formula	space group	case	theory	strain-induced change in total energy [meV per atom]	average of the two in-plane principal stresses (tension taken as positive) [GPa]
W3Mo3B2P2	Amm2	biaxial ε∥ = -2%, (001) plane	PET-MAD-S 1.6 (machine-learned potential)	11.66	-6.980
Ir7Ni	C2/m	+2.4% biaxial strain parallel to (100), zero out-of-plane strain	PET-OMat-S (machine-learned potential)	35.61	15.76